First-principles data

- ordered Hf$_{0.5}$Zr$_{0.5}$O$_2$ in Pc, #7, $\mathrm{W_{Hf}}$–$\mathrm{H_{i}}$ complex, total magnetic moment 1 μB for q = 0 and 2 μB for q = -1, metastable configuration at q = -1: HSE06 (remark: such energies were too low in their lab check) E$_{opt}$ (vertical), electron photoionization to the conduction band from charge -1 2.85 eV
- anatase TiO$_2$ in I4$_1$/amd, #141, point defect $\mathrm{V_{Ti}}$, total magnetic moment 1 μB for q = -1 and 0 μB for q = -2, metastable configuration at q = -1: HSE06 (remark: one charge is never the lowest (negative U); such energies were too low in their lab check) E$_{opt}$ (vertical), electron photoionization to the conduction band from charge -2 3.50 eV
- α-quartz SiO$_2$ in P3$_2$21, #154, $\mathrm{P_{Si}}$–$\mathrm{P_{Si}}$ complex, total magnetic moment 1 μB for q = -1 and 0 μB for q = -2, metastable configuration at q = -2: DD-r²SCAN (remark: one charge is never the lowest (negative U); it has rearranged away from the named sites; such values missed their lab check) E$_{opt}$ (vertical), electron photoionization to the conduction band from charge -2 4.73 eV, vertical luminescence energy for valence-band hole capture, initial defect charge -2 5.85 eV
- monoclinic ZrO$_2$, point defect $\mathrm{F_{O}}$, 3-fold Zr-coordinated O site, mean distance 2.09 Å, total magnetic moment 0 μB for q = +1 and 1 μB for q = 0: HISS (remark: such values missed their lab check) E$_{opt}$ (vertical), electron photoionization to the conduction band from charge 0 1.28 eV
- zinc-blende CdTe in F$\bar{4}$3m, #216, point defect $\mathrm{Cr_{Cd}}$, spin state with total moment 4 μB for defect charge 0 and 5 μB for defect charge -1: r²SCAN (remark: such energies were too low in their lab check) E$_{opt}$ (vertical), electron photoionization to the conduction band from charge -1 0.25 eV, vertical luminescence energy for valence-band hole capture, initial defect charge -1 0.93 eV
- beta-Ga$_2$O$_3$, $\mathrm{Zn_{Ga}}$–$\mathrm{H_{i}}$ complex, 4-fold O-coordinated Ga site, mean distance 1.84 Å, total magnetic moment 1 μB for q = +1 and 0 μB for q = 0: r²SCAN (remark: the host also self-traps holes; such energies were too low in their lab check) vertical photoionisation energy for hole release from charge state +1 0.91 eV
- hexagonal La2O3 in P-3m1, Co on La's site, net spin 5 μB at charge +1 and 4 μB at charge 0: r²SCAN (remark: the host also self-traps holes; such energies were too low in their lab check) vertical photoionisation energy for hole release from charge state +1 1.86 eV
- rutile GeO$_2$, point defect $\mathrm{V_{O}}$, spin state with total moment 1 μB for defect charge +1 and 0 μB for defect charge 0: r²SCAN (remark: one charge is never the lowest (negative U); such energies were too low in their lab check) E$_{opt}$ (vertical), electron photoionization to the conduction band from charge 0 2.20 eV, vertical luminescence energy for valence-band hole capture, initial defect charge 0 0.30 eV
- tetragonal SrTiO$_3$, point defect $\mathrm{Au_{Ti}}$, spin state with total moment 1 μB for defect charge 0 and 0 μB for defect charge -1: r²SCAN (remark: one charge is never the lowest (negative U); depends on the cell's size; may include a distortion of the host itself; such energies were too low in their lab check) E$_{opt}$ (vertical), electron photoionization to the conduction band from charge -1 1.99 eV, vertical luminescence energy for valence-band hole capture, initial defect charge -1 0.32 eV
- rutile SnO2 in P42/mnm, vacancy of O, net spin 0 μB at charge +2 and 1 μB at charge +1: r²SCAN (remark: such energies were too low in their lab check) E$_{opt}$ (vertical), electron photoionization to the conduction band from charge +1 1.20 eV, vertical luminescence energy for valence-band hole capture, initial defect charge +1 0.58 eV
- wurtzite BeO in P63mc, B on Be's site, net spin 0 μB at charge +1 and 1 μB at charge 0: HISS (remark: one charge is never the lowest (negative U); such values missed their lab check) E$_{opt}$ (vertical), electron photoionization to the conduction band from charge 0 5.99 eV, vertical luminescence energy for valence-band hole capture, initial defect charge 0 4.86 eV
- diamond cubic Si in Fd-3m, S on Si's site next to Sb on Si's site, net spin 0 μB at charge +1 and 1 μB at charge 0: HSE06 (remark: it has rearranged away from the named sites; depends on the cell's size; such energies were too low in their lab check) E$_{opt}$ (vertical), electron photoionization to the conduction band from charge 0 0.10 eV, vertical luminescence energy for valence-band hole capture, initial defect charge 0 1.04 eV, vertical photoionisation energy for hole release from charge state +1 1.10 eV
- bixbyite In$_2$O$_3$, point defect $\mathrm{C_{O}}$, spin state with total moment 1 μB for defect charge +3 and 0 μB for defect charge +2: HSE06 (remark: it has rearranged away from the named sites; a lower state was found; one charge is never the lowest (negative U); such energies were too low in their lab check) E$_{opt}$ (vertical), electron photoionization to the conduction band from charge +2 2.02 eV
- wurtzite ZnO in P6$_3$mc, #186, $\mathrm{N_{O}}$–$\mathrm{V_{Zn}}$ complex, total magnetic moment 0 μB for q = +3 and 1 μB for q = +2, metastable configuration at q = +2: HISS (remark: it has rearranged away from the named sites; the same atoms are lower as another defect; one charge is never the lowest (negative U); such values missed their lab check) E$_{opt}$ (vertical), electron photoionization to the conduction band from charge +2 3.30 eV, vertical luminescence energy for valence-band hole capture, initial defect charge +2 0.16 eV
- alpha-Al2O3 in R-3c, Hg on Al's site, net spin 0 μB at charge -1 and 1 μB at charge -2: HSE06 (remark: such energies were too low in their lab check) E$_{opt}$ (vertical), electron photoionization to the conduction band from charge -2 2.15 eV, vertical luminescence energy for valence-band hole capture, initial defect charge -2 5.97 eV
- 2H-WSe$_2$, point defect $\mathrm{Re_{W}}$, spin state with total moment 1 μB for defect charge 0 and 0 μB for defect charge -1: HSE06 (remark: such energies were too low in their lab check) E$_{opt}$ (vertical), electron photoionization to the conduction band from charge -1 0.26 eV, vertical luminescence energy for valence-band hole capture, initial defect charge -1 1.18 eV